## trigonal MgSiTeO₆ [P3̄1c], absolute temperature 600 K
r2SCAN results
cubic force at classical thermal amplitudes (% of harmonic): 15
Γ_4ph as a percentage of Γ_total for heat-carrying phonons: 7
tunnelling contribution as a percentage of thermal conductivity: 6

## BaSr3Ti4O12 [I4mm]
r2SCAN results
fixed-lattice el-ph contribution to dE_g/dT at room temperature: 0.23 meV/K
constant-volume zero-point band-gap renormalisation: -347 meV
vibrational correction to the static bandgap at room temperature without lattice expansion: -274 meV

## hexagonal LaPd₂In [P6₃/mmc]
r2SCAN results
superconducting pairing gap: 0.021 meV
London magnetic penetration depth: 49 nm
coherence length in the superconducting state: 4500 nm
phonon-enhanced Sommerfeld coefficient: 6.5 mJ/(K² mol of formula units)
total density of states at E_F (spin up + spin down): 0.50 per eV per atom
unscreened plasma energy ħω_pl: 4.8 eV

## La2Ti2O5Se2 [C2/m], at 300 K
r2SCAN results
cubic force at classical thermal amplitudes (% of harmonic): 16
Γ_4ph as a percentage of Γ_total for heat-carrying phonons: 13
tunnelling contribution as a percentage of thermal conductivity: 11